First-principles data

Calculations on LaNaSeS in No. 160 with r²SCAN+rVV10 yield a field gradient Vzz (Na) of 0.061 ×10²¹ V/m², a field gradient's asymmetry (Na) of 0.00, a quadrupole coupling size (Na) of 0.154 MHz, a highest NQR line (Na) of 0.077 MHz, a field gradient Vzz (La) of 4.34 ×10²¹ V/m² and a field gradient's asymmetry (La) of 0.00.
Calculations on Ba6Bi3O in Cmc21 with r²SCAN+rVV10 yield a states at the Fermi level per eV per atom of its element (Ba 5d) of 0.32, a states at the Fermi level per eV per atom of its element (Bi 6s) of 0.020, a states at the Fermi level per eV per atom of its element (Bi 6p) of 0.085 and a states at the Fermi level per eV per atom of its element (O 2p) of 0.022.